Computed values

formula	case	method	remark	net GPC (Rh, 400 °C) [atoms/nm²]
thermal ALD of Rh on Rh(111) from Rh(EtCp)(chd), then (CH3)3CNH2	doses: 10 Pa for 2 s then 100 Pa for 10 s, with 5 s purges, chd: 1,3-cyclohexadiene	a mean-field microkinetic model on RPBE//rev-vdW-DF2 (worse than guessing on published processes)	this model missed its lab check; the model has no sink for the precursor's carbon, so any that stays limits growth; no growth of Rh, with solid C favoured; that may be false, as this functional puts deposition too far uphill	0.00